First-principles data

[GW (G0W0@r²SCAN)] Ca2ZnAsN (P21/m), start: r²SCAN: calculated energy gap = 1.81 eV
[DD-r²SCANH with spin-orbit coupling] HgCd2S3 (Cc): calculated energy gap = 1.79 eV
[r²SCANh] As31 Be16 Bi1 Si16 (C2): calculated energy gap = 1.65 eV
[r2SCAN] Ag2 Pt3 (R-3m): calculated energy gap = 0.00 eV
[PBE0] Ba1 F1 Mg1 P1 (P4/nmm): calculated energy gap = 3.13 eV
[r²SCANh] Bi16 O40 Sn1 Zr7 (Cm): calculated energy gap = 2.50 eV
[r²SCANh] Cd16 Hg15 Mg1 O32 (C2/m): calculated energy gap = 1.82 eV
[HSE06] Y4CuTe3 (Cmmm): calculated energy gap = 0.00 eV
[HSE06] As2 Hg1 O7 Sr1 (P-1): calculated energy gap = 3.20 eV
[HSE06] PbY2Te4 (P2/m): calculated energy gap = 1.72 eV
[DD-RSH-CAM] Al17 N3 O21 (P1): calculated energy gap = 7.53 eV
[r2SCAN] Al6 O1 Zr10 (P-31m): calculated energy gap = 0.00 eV